First-principles data

1. orthorhombic RhAuAg4 in Pmmm: DFT (PBEsol) lowest zone-centre optic mode frequency (negative when imaginary) 47.84 cm⁻¹
2. cubic KSrRhH6 in F-43m: r2SCAN meta-GGA static εr 7.9
3. orthorhombic ZrTa2C in Cmmm: vdW-DF-cx cell volume per atom 16.0 Å³ per atom
4. In3Al2Sb2As3 in R3m: r²SCAN+D3(BJ)-ATM cell volume per atom 28.4 Å³ per atom
5. cubic Ni3Ag in Pm-3m: TPSS formation energy 0.23 eV/atom
6. cubic lithium oxide in Fm-3m, [001] axis strained uniaxially by +3%: r2SCAN meta-GGA density ρ 2.024 g/cm³, average nearest-neighbor distance 1.997 Å, minimum first-shell distance around Li 1.997 Å, longest Li bond length in the first coordination shell 1.997 Å, strain averaged over the two transverse directions -0.220 % [lab value: unstrained Li2O (Fm-3m): density 2 g/cm³ (293 K)]
7. rhombohedral LiSc2NbO6 in R3: optB86b-vdW (remark: doubtful: it includes the strain energy of another functional's geometry) formation energy -3.20 eV/atom
8. tetragonal CsAgHgSe2 in I-4m2: PET-OMat-S+D3(BJ) (machine-learned potential) G_VRH 8.30 GPa, modulus of elasticity (Hill average) 22.57 GPa, stiffness matrix element C11 52.80 GPa, stiffness matrix element C12 15.27 GPa, stiffness matrix element C13 18.86 GPa, stiffness matrix element C33 34.12 GPa